Computed values

Mg₃BiSb [No. 12] | GGA-PBE | mixing enthalpy with respect to P3̄m1 Mg₃Sb₂ and P3̄m1 Mg₃Bi₂ 3.516 meV per atom
Mg₆BiSb₃ [No. 8] | GGA-PBE | mixing enthalpy with respect to P3̄m1 Mg₃Sb₂ and P3̄m1 Mg₃Bi₂ 2.031 meV per atom